First-principles data

- Hf2Ni [I4/mcm], (101) surface, no spin: r2SCAN+rVV10 work function Φ 3.8 eV
- Ga3InAs3P at +2% strain: PBEsol formation energy relative to the binaries 28.9 meV/atom
- H2N–Si–O–Si(O)(O)–NH2 dimers at +0.5% strain: PBE strain and steric energy penalty 0.14 eV per dimer, ionisation energy I 3.36 eV
- Zn-doped AlSb (10^17.9 cm⁻³) grown at 520 °C with an anion share of 0.5: VASP (PBEsol) (remark: in holes, at the solubility limit) log10 of the doping limit in cm⁻³ 20.06
- Al2O3: the α-Al2O3(0001) surface with 1 O and 3 H added, structure 31d28d: r2SCAN E − E_start -0.91 eV
- Rh2NiSb3Te3(310) slab [Pmn2_1, orthorhombic]: RPBE ΔE_C (RPBE) 4.21 eV, energy of adsorption of CH3 (GGA-RPBE) 0.78 eV, ΔE(*C) − ΔE(*CH3) (GGA-RPBE) 3.43 eV
- Cs3Ir2Br9 [P-3m1]: r2SCAN+rVV10 E_form -1.1 eV/atom
- BiCuSe2 [P63mc]: HSE06 calculated band gap Eg 0.8 eV
- PdPb2Br6 [P2_1/c, monoclinic]: r2SCAN+rVV10 E_form -0.8 eV/atom
- Zn2Ca3Li3P2 [R3m, rhombohedral]: PBE ρ_calc 2.71 g/cm3, formation energy with respect to competing phases 61 meV/atom, cohesive energy 2.64 eV/atom, DOS at the Fermi level 0.19 per eV per atom
- SrTiO3 [Cmcm], (010) surface: r2SCAN+rVV10 surface energy γ 0.9 J/m²
- MgCN2 [R-3m]: r2SCAN cell volume per atom 11 A^3/atom
- GaScS2 [R-3m, rhombohedral]: HSE06+D3 net spin moment 0.0 μ_B/atom
- Pt3Si(101) slab [I4/mcm, tetragonal]: r2SCAN work function Φ 5.4 eV
- MgNiGa5 [P4/mmm]: r2SCAN calculated band gap Eg 0.0 eV
- Pd2SrSi2(001) slab [I4/mmm, tetragonal]: r2SCAN+rVV10 surface energy γ 1.3 J/m²